an extra H atom in amorphous Ru80P20, in one cell, at the most stable site, with nearby atoms Ru 1.87, Ru 1.89, Ru 1.97, Ru 2.04, Ru 2.05 Å away, without zero-point energy by RPBE on rescaled r2SCAN geometries (remark: the same calculation in r2SCAN missed its lab check on diffusion barriers; a learned potential made the glass) => energy of solution per solute atom at the most favorable site with respect to gas-phase H₂ 0.20 eV
added chlorine atom in amorphous Ta₄N, single supercell, most stable site, Ta neighbour distances 2.47, 2.54, 2.64, 2.64, 2.70 Å, ZPE-uncorrected by DFT (r2SCAN) (remark: not checked against measurements; a most stable site has a host atom moved to another place, and a lower one may have been missed; a learned potential made the glass) => energy of solution per solute atom at the most favorable site with respect to gas-phase Cl₂ -0.38 eV
added bromine atom in amorphous WN, in one cell, at the most stable site, with nearby atoms W 2.55, W 2.58, W 2.58, N 2.63, N 2.71, N 2.81, N 2.81, W 3.02, W 3.21, W 3.22 Å away, without zero-point energy by RPBE on rescaled r2SCAN geometries (remark: not checked against measurements; a site's energy may be too low, if the glass itself settled; a most stable site has a host atom moved to another place, and a lower one may have been missed; a learned potential made the glass) => energy of solution per solute atom at the most favorable site with respect to gas-phase Br₂ 1.93 eV
added argon atom in amorphous Ta₂N, in one cell, at the most stable site, with nearby atoms N 2.71, N 2.72, Ta 2.74, N 2.81, Ta 2.82, Ta 2.86, N 2.92, N 2.97, Ta 3.17, Ta 3.30, Ta 3.38, Ta 3.47 Å away, without zero-point energy by DFT (r2SCAN) (remark: not checked against measurements; the glass itself settled at a site, which makes this unsure; a learned potential made the glass) => minimum solution energy per Ar atom, referenced to gaseous Ar 3.61 eV
added chlorine atom in amorphous Ti₃₇Al₂₇C₃₆, zero-point energy omitted, average of the model structures by DFT (r2SCAN) (remark: not checked against measurements; a site's energy may be too low, if the glass itself settled; a most stable site has a host atom moved to another place, and a lower one may have been missed; the glass itself settled at a site, which makes this unsure; a learned potential made the glass) => energy of solution per solute atom at the most favorable site with respect to gas-phase Cl₂ -0.95 eV
added nitrogen atom in amorphous TiSi, in one cell, at the most stable site, with nearby atoms Si 1.86, Ti 2.00, Ti 2.09, Ti 2.14, Ti 2.17, Ti 2.45 Å away, without zero-point energy by PBEsol on rescaled r2SCAN geometries (remark: not checked against measurements; a learned potential made the glass) => energy of solution per solute atom at the most favorable site with respect to gas-phase N₂ -2.18 eV
an extra C atom in amorphous TaC, mean over cells, without zero-point energy by DFT (r2SCAN) (remark: not checked against measurements; the glass itself settled at a site, which makes this unsure; a cell of the glass isn't fully settled; a most stable site has a host atom moved to another place, and a lower one may have been missed; a learned potential made the glass) => solution energy per atom at the lowest-energy site, referenced to diamond -0.41 eV
added hydrogen atom in amorphous W₂C, single supercell, most stable site, W neighbour distances 2.04, 2.05, 2.12, 2.12, 2.18 Å, ZPE-uncorrected by PBEsol on rescaled r2SCAN geometries (remark: not checked against measurements; a learned potential made the glass) => energy of solution per solute atom at the most favorable site with respect to gas-phase H₂ -0.21 eV
an extra Cl atom in amorphous W4N, mean over cells, without zero-point energy by PBEsol on rescaled r2SCAN geometries (remark: not checked against measurements; a most stable site has a host atom moved to another place, and a lower one may have been missed; a learned potential made the glass) => energy of solution per solute atom at the most favorable site with respect to gas-phase Cl₂ 0.46 eV